Computed values

Sr2Mn3P2S2 in P4/nmm, No. 129 by r²SCAN+rVV10 -> average volume per atom 22.0 Å³/atom
CNSeI in Cmc2_1, No. 36 by r²SCAN+D4 -> theoretical density 3.65 g/cc, decomposition energy (negative if stable) 474 meV/atom